r²SCAN predicts that YRh (Pnma, No. 62) has a calculated band gap of 0.00 eV.
r²SCAN gives Sn2NbS2 (R3m, No. 160) a magnetic moment of 0.00 μB per atom.
r²SCAN predicts that PrPd2Sn (Fm-3m, No. 225) has an energy relative to competing phases of 85 meV/atom and a DOS at EF of 0.67 per eV per atom.
r2SCAN, from the optical spectrum predicts that Li12BaSn (Fm-3c) has an ωp,intra of 2.80 eV.